crystal, symmetry, case, theory, remark, result
ordered In0.625Ga0.375S, No. 8, -, rev-vdW-DF2, -, mean bond length at the Ga site for 4-fold coordination 2.436 Å; mean bond length at the In site for 4-fold coordination 2.578 Å
TiFe4In, F-43m, -, DFT-PBEsol, doubtful, mean density of states in a window of roughly ±0.4 eV centred on EF 0.790 states/eV per atom; spin polarisation in the vicinity of the Fermi level -3.74 %; largest on-site spin moment 1.723 μ_B
Sc3Zn7Ga2, No. 12, "(100) slab, 12.7 Å film", hybrid DFT (HSE06), doubtful: it includes the strain energy of another functional's geometry, specific surface energy 1.08 J/m²
AlB2-type TaB2, No. 191, "Ti at the Ta position, 1 in 8", DFT (LDA), doubtful: it includes the strain energy of another functional's geometry, energy of substitution -1.60 eV
YAuSi, No. 187, "(11-20) slab, 8.5 Å film", hybrid DFT (HSE06), doubtful: it includes the strain energy of another functional's geometry, specific surface energy 1.48 J/m²
Lu3Ni2PdPb3, P-62m, -, hybrid DFT (HSE06), -, mean density of states in a window of roughly ±0.4 eV centred on EF 0.351 states/eV per atom; mixing energy relative to LuNiPb and LuPdPb in the P-62m structure 30.67 meV atom⁻¹
KICl2, P63/mmc, "Na substituting for K, 1 in 8", hybrid DFT (HSE06), doubtful: it includes the strain energy of another functional's geometry, energy of substitution 0.54 eV
ordered Pb4SnSe0.5S2.5Te2, No. 38, -, DFT (r2SCAN), doubtful: the cell and its end members may not have kept one structure, mixing energy relative to Pb4SnSe3Te2 and Pb4SnS3Te2 in the I4mm structure 4.577 meV atom⁻¹
W2Mo5, No. 139, "neutral W-on-Mo antisite defect (next to 8 W), 35-atom cell", mBEEF, -, mean density of states in a window of roughly ±0.4 eV centred on EF 0.560 states/eV per atom
B3N2P, No. 21, -, r2SCAN+D3(BJ), -, calculated largest spacing between adjacent energy levels near the Fermi level 1.661 eV; calculated E_gap (HOMO-LUMO) 1.661 eV
PtAu2Zn, No. 123, "neutral Au vacancy, 32-atom cell, from the pure elements", PET-OMat-S (machine-learned potential), -, defect formation energy 0.70 eV
TiNb2C, No. 194, "(10-10) slab, 13.3 Å film", DFT-PBEsol, -, mean density of states in a window of roughly ±0.2 eV centred on EF 1.141 states/eV per atom
Mg2Pd3Sb, No. 164, -, DFT-PBEsol, -, mean density of states in a window of roughly ±0.4 eV centred on EF 0.346 states/eV per atom; polycrystalline shear modulus in the Voigt-Reuss-Hill approximation 34.83 GPa; Hill-averaged Young's modulus 95.08 GPa; elastic stiffness coefficient c11 184.9 GPa; elastic stiffness coefficient c12 90.21 GPa; elastic stiffness coefficient c13 75.31 GPa
TaMnCoGa, No. 216, -, DFT-PBEsol, -, bulk modulus 235 GPa
Mn4PdNi5, No. 47, -, DFT (r2SCAN), doubtful: it relaxed to a cell whose proportions differ from the given one's by over 8%, cell volume per atom 12.5 A^3/atom
V3Mo5N8, No. 10, "neutral Mo vacancy (site 1 of 4), 32-atom cell", optB88-vdW, -, mean density of states in a window of roughly ±0.4 eV centred on EF 0.434 states/eV per atom
wolframite-type InVO4, P2/c, "Ru substituting for In, 1 in 8", GW (G₀W₀@r2SCAN), -, calculated E_gap (HOMO-LUMO) 1.154 eV
ScGaO3, No. 15, "(001) slab, 7.9 Å film", DFT (r2SCAN), -, specific surface energy 1.46 J/m²
SrLaPt2P2, No. 164, "neutral Pt vacancy, 24-atom cell", hybrid DFT (HSE06), -, mean density of states in a window of roughly ±0.4 eV centred on EF 0.206 states/eV per atom
Ru2Rh, P-3m1, "neutral C interstitial, 54-atom cell", hybrid DFT (HSE06), -, mean density of states in a window of roughly ±0.4 eV centred on EF 0.811 states/eV per atom
Y2MnPt3Si4, No. 115, -, PBEsol+DMFT, -, maximum PM-phase persistent d-shell moment 1.198 μ_B; largest unscreened (instantaneous) d-shell local moment 2.261 μ_B
Y2Co3RhB4C2, No. 21, -, OFR2, -, mean density of states in a window of roughly ±0.4 eV centred on EF 0.717 states/eV per atom
NbWMo2, No. 225, "neutral Mo-on-W antisite defect, 32-atom cell, from the pure elements", MACE-MPA-0 (machine-learned potential), -, defect formation energy 0.08 eV
Ba2Cu6P3, No. 189, "(10-10) slab, 6.7 Å film", hybrid DFT (HSE06), -, calculated bandgap energy 0.00 eV